First-principles data

the Ru(CO)$_{4}$* fragmentation step giving Ru(CO)$_{3}$* + CO* on an Ru(0001) slab was studied in r²SCAN+rVV10//rev-vdW-DF2 (remark: the same calculation in rev-vdW-DF2 missed its lab check; it probably has a faster way to split; an earlier saddle may be higher), where its transition-state energy relative to the adsorbed reactant equals 0.36 eV and its E$_{TS}$ relative to the gas-phase reactant equals -4.50 eV.